First-principles data

ordered W0.25Mo0.75Se0.25Te1.75 (Pm); r2SCAN+rVV10; calculated E_gap 0.0 eV
Sn5Ge7 (C2), under biaxial strain of -1.5% in the (010) plane; LDA; calculated E_gap 0.0 eV